Simulation summary

indium zinc oxide (amorphous, 1 In per 5 Zn), O atom (bonded to 1 In and 3 Zn at 1.95 to 2.05 Å), defect-free, quenched sample 6 / r²SCAN (remark: such values missed their lab check; a learned potential made the glass) / ¹⁷O quadrupole coupling C_Q (eQV_zz/h): -3.51 MHz / quadrupole asymmetry parameter η: 0.50
amorphous In-Zn oxide (In:Zn = 5:1), In atom (bonded to 5 O and 1 H; to 6 O without the defect; 2.05 Å from the defect) at an O vacancy holding two H (charge 0; as two H on metals; the missing O was bonded to 3 In; nearest metals In at 2.0 Å, In at 2.1 Å, In at 2.2 Å, In at 3.3 Å and Zn at 3.3 Å) / LAK on r2SCAN geometries (remark: such values missed their lab check, which had only other elements; a learned potential made the glass) / nuclear quadrupole interaction constant C_Q(¹¹⁵In): -167 MHz
bixbyite In2O3 [Ia-3], Mo on In's site next to a vacancy of In, on the In site with 6 O neighbours at a mean 2.18 Å and the In site with 6 O neighbours at a mean 2.19 Å, net spin 1 μB at charge +1 and 0 μB at charge 0 / HSE (remark: one charge is never the lowest (negative U); such values missed their lab check) / relaxation energy in charge state +1, from the equilibrium geometry of charge state 0: 0.94 eV / Huang-Rhys parameter for charge state +1, from the relaxed geometry of charge state 0: 29 / effective phonon energy at charge +1, +1/0 configuration coordinate: 27 meV / relaxation energy in charge state 0, from the equilibrium geometry of charge state +1: 1.15 eV / Huang-Rhys parameter for charge state 0, from the relaxed geometry of charge state +1: 32 / effective phonon energy at charge 0, +1/0 configuration coordinate: 32 meV
CoSi2 [Fm-3m], interstitial P (P_i) diffusion, at rest P takes a site of Co and pushes that atom out, under 1 bar each of PH3 and H2, as if the solution stayed dilute and no compound formed / r2SCAN + harmonic transition-state theory (remark: not checked against measurements; reaching this path from the most stable site may cost more) / log₁₀ of the permeability Φ (atoms m⁻¹ s⁻¹) at 100 °C: -29.8 / log₁₀ of the permeability Φ (atoms m⁻¹ s⁻¹) at 400 °C: -6.1 / log₁₀ of the permeability Φ (atoms m⁻¹ s⁻¹) at 800 °C: 5.1
orthorhombic Sb2Se3, Pd interstitial (Pd_i) / DD-RSH-CAM / nearest-neighbor Pd-Sb distance (charge state +4): 2.55 Å / nearest-neighbor Pd-Se distance (charge state +2): 2.49 Å / nearest-neighbor Pd-Se distance (charge state 0): 2.45 Å / nearest-neighbor Pd-Se distance (charge state -2): 2.57 Å
2H-WSe2 [P63/mmc], O on Se's site next to a vacancy of Se, 2H polytype, at the measured lattice, charge 0, C3v symmetry, local vibrational mode: the 2nd highest of 2, 2-fold degenerate / HSE / harmonic vibrational frequency: 505 cm^-1
one HF molecule on suspended single-layer hexagonal BN containing a triangular four-atom vacancy, one N and its three neighbours removed, with 6 edge atoms each passivated by a single H, at the transition state for passing through / r2SCAN+rVV10 / COM distance from the sheet midplane: 0.41 Å / in-plane c.m. offset from the middle of the defect: 0.24 Å / acute angle between the line from the molecule's F to its H and the sheet's normal: 89 degrees / sum of the net atomic Bader charges in the molecule: -0.10 e / minimum distance between H of the molecule and N of the sheet: 1.53 Å / F-H bond length in the molecule: 1.001 Å
gas-phase reaction [AlMe2I]2 → 2 AlMe2I / a collision-limit estimate on ωB97M(2)//PBE0-D3(BJ) (remark: not checked against measurements) / log10 of the upper-bound first-order rate constant (s⁻¹) in the high-pressure limit at 200 °C: 7.7